Calculated properties

Calculations on monoclinic Ni₃Al₅ in C2/m with PBEsol yield an energy of formation of -0.3 eV per atom.